Simulation summary

Sn3SiO8 (Immm)
functional: rigid-ion Morse (force field)
incompressibility: 226 GPa

ordered Al2Mg0.5Zn0.5O4 (F-43m)
functional: MACE-MPA-0 (machine-learned potential)
incompressibility: 192 GPa

MoO3 (P6/mmm)
functional: PBEsol
incompressibility: 171 GPa

CoPtNi (P3m1)
functional: PET-OMat-S (machine-learned potential)
incompressibility: 208 GPa

LaY3Al8 (P-4m2)
functional: PET-OMAD-S (machine-learned potential)
incompressibility: 72 GPa

Bi3Pt2Sb (R-3)
functional: PET-MAD-S 1.6 (machine-learned potential)
incompressibility: 94 GPa

AlGaYN3 (P2_1)
functional: SevenNet-0 (machine-learned potential)
incompressibility: 148 GPa

GeSiS2O2 (C2)
functional: MACE-MPA-0 (machine-learned potential)
incompressibility: 36 GPa

ordered Cd0.2Zn0.8S0.8Te0.2 (R3m)
functional: Stillinger-Weber (force field)
incompressibility: 97 GPa

AlIn2NP2 (P3m1)
functional: PBEsol
incompressibility: 87 GPa

ordered In0.25Ga0.75N (P-43m)
functional: SevenNet-l3i5 (machine-learned potential)
incompressibility: 159 GPa

W3MoSi8 (Cmmm)
functional: PET-OMAD-S (machine-learned potential)
incompressibility: 212 GPa

Cd2AsCl (P3m1)
functional: PET-MAD-S 1.6 (machine-learned potential)
incompressibility: 32 GPa

AgI (F-43m)
functional: PBE
incompressibility: 26 GPa
measured: bulk modulus = 24.3 GPa (zincblende)

GaNi2As (Pmc2_1)
functional: PBEsol
incompressibility: 147 GPa

Nb5SbO6 (I4/mmm)
functional: PBEsol
incompressibility: 207 GPa